GGA-PBEsol run on RuNiAl2 [No. 123] finished: volume = 12.5 Å3/atom
rev-vdW-DF2 run on Nb2As3P, (010) film, about 8 Å thick (on the ordered crystal's own axes) finished: WF = 4.68 eV
GGA-PBEsol run on Ni3Ga4 [No. 12] finished: frequency of the lowest Γ-point optical mode (negative values denote imaginary frequencies) = 86.49 1/cm
r²SCAN run on W2MoSi6 [C222], (001) surface, 13.2 Å film finished: WF = 4.21 eV
PBE+D3(BJ) run on 3R-moly disulfide, isolated sheet, 4-layer slab (remark: doubtful) finished: electron affinity (EA) = 4.20 eV; vs experiment: MoS2 (P63/mmc): electron affinity 4 eV
HSE06@PBE run on Ga3AlAs4 [No. 8], (010) slab, film 4.1 angstroms in thickness finished: calculated smallest valence-to-conduction band gap at the same k-point = 2.538 eV; vs experiment: Ga0.75Al0.25As (alloy, F-43m): band gap 1.81 eV (film, 300 K, direct, reflectivity)
GGA-PBE run on Nb5Te4 [No. 87] finished: density of electronic states g(E) within roughly 0.4 eV on either side of the Fermi level = 0.606 states/eV per atom
HSE06@PBE run on zinc-blende gallium monophosphide [No. 216], (110) slab, film 9.6 angstroms in thickness finished: calculated band gap Eg = 1.58 eV; vs experiment: bulk GaP (F-43m): band gap 2.24 eV (300 K)
WC run on Hf2SnSiO8 [No. 119], neutral Hf-on-Sn antisite defect, 48-atom simulation cell, with respect to the elemental phases (remark: doubtful: it includes the strain energy of another functional's geometry) finished: energy of formation = -6.03 eV
PET-MAD-S 1.6 (machine-learned potential) run on orthorhombic perovskite strontium zirconium trioxide [No. 62], (100) slab, film 5.8 angstroms in thickness finished: γ_surf = 1.23 J/m^2
GGA-PBE run on CrB-type NbB [Cmcm], C substituting for B, 1 in 14 (remark: doubtful: it includes the strain energy of another functional's geometry) finished: ΔE_sub = 1.65 eV
PBE+D4 run on Al4TeSeS2 [No. 156], P dopant on a S site (site 1 of 2), 1 of 8 replaced finished: calculated largest gap near EF = 0.589 eV, calculated E_LUMO − E_HOMO = 0.000 eV
GGA-PBEsol run on TaWTiN3 [No. 143], neutral W-on-Ta antisite defect, 36-atom simulation cell, with respect to the elemental phases finished: energy of formation = 1.59 eV
PW91 run on lithium tetrathiophosphate [No. 121], (100) slab, film 13.9 angstroms in thickness (remark: doubtful: it includes the strain energy of another functional's geometry) finished: γ_surf = 0.52 J/m^2
HSE06@PBE run on ZnPS3 [No. 12], isolated sheet, 2-layer slab finished: calculated band gap Eg = 3.27 eV; vs experiment: bulk ZnPS3 (C2/m): optical gap 3.4 eV
PET-OMat-S (machine-learned potential) run on Pd2TeS3 [No. 4] finished: volume = 19.0 Å3/atom